First-principles data

hydroxylated monoclinic HfO₂ (-111) facet with 2.3 terminal OH and 2.3 μ-OH groups per nm², C atom (in C2H6HfN; bonded to 3 H and N; one of 2 alike) of the adsorbed product of the step O-H* + (O)2Hf(NMe2)2* → (O)3Hf(NMe2)* + HNMe2 (earlier: Hf(NMe2)4 binds at O-H and loses NMe2 as HNMe2, then the grafted group loses NMe2 as HNMe2 to another O-H), adsorbed at a surface density of 0.76 × 10¹⁴ per cm² | r²SCAN ΔSCF on r²SCAN+rVV10 geometries (remark: its lab check passed, but had no case like this; the product may have lower forms) | C 1s core-electron binding energy (CEBE) from the adsorbate-free substrate's vacuum level on a scale anchored to one measured line: 290.45 eV